Crystal  Case  Theory  Remark  ²⁷Al isotropic hyperfine coupling constant [MHz]  ²⁷Al dipolar hyperfine coupling b (A∥ = a_iso + 2b) [MHz]
α-Al2O3  gallium-nitrogen pair (Ga_Al–N_O), charge +2, spin 1/2, about C1 symmetry, nucleus: Al with 6 O at 1.84 to 2.04 Å, 2.88 Å from the atom with the most spin  PBEsol on HSE06 geometries  the isotropic part lacks core polarization  16.9  2.23